Calculated properties

When the O adatom on SiCl-precovered, Si-terminated CoSi₂(111) (5.4 SiCl per nm²) (1.12 nm² surface supercell) is calculated with rev-vdW-DF2, the smallest bond length between O of the adsorbate and Si of the surface is 1.61 Å and the smallest bond length between O of the adsorbate and Co of the surface is 2.01 Å.

When adsorbed CH₃OH on Si-terminated tetragonal WSi₂(112) is calculated with rev-vdW-DF2, the smallest bond length between O of the adsorbate and Si of the surface is 2.00 Å, the max. C-H bond length (adsorbate) is 1.10 Å, the C-O bond length of the adsorbed species is 1.47 Å and the O-H bond length of the adsorbed species is 0.98 Å.

When SiCl3OC(CH3)(CHC(CH3)(O)) adsorbed on Ni/Si-terminated NiSi(111) is calculated with rev-vdW-DF2 (remark: a lower, chelated state may have been missed), the smallest bond length between O of the adsorbate and Si of the surface is 1.69 Å, the smallest bond length between C of the adsorbate and Si of the surface is 2.01 Å, the r_max(C–C), adsorbate-internal bonds is 1.53 Å, the max. C-O bond length (adsorbate) is 1.46 Å, the O-Si bond length of the adsorbed species is 1.62 Å and the max. Si-Cl bond length (adsorbate) is 2.05 Å.

We ran rev-vdW-DF2 on O2 adsorbed on Co/Si-terminated CoSi(100) (remark: some starts fell apart, so it may be short-lived) and found that its smallest bond length between O of the adsorbate and Si of the surface is 1.71 Å, its smallest bond length between O of the adsorbate and Co of the surface is 1.79 Å and its r(O–O) within the adsorbate is 1.47 Å.

When BuPO3H2 adsorbed on Si(100)-(2×1), with one Cl on each dimer atom (coverage 0.42 per nm², intact) is calculated with r²SCAN+rVV10 (remark: at best metastable, as a reacted form is lower in r2SCAN+rVV10; a bond of the surface opens), the shortest O_ads–Si_surf bond distance is 1.71 Å, the shortest O-H···Cl hydrogen bond length, from adsorbate H to acceptor Cl is 2.09 Å, the largest change in P-O bond length on adsorption is 0.071 Å, the largest change in O-H bond length on adsorption is 0.023 Å and the largest change in P-C bond length on adsorption is -0.022 Å.

When atomic O adsorbed on Mo/Si-terminated tetragonal MoSi2(110) is calculated with rev-vdW-DF2, the smallest bond length between O of the adsorbate and Si of the surface is 1.82 Å and the smallest bond length between O of the adsorbate and Mo of the surface is 2.24 Å.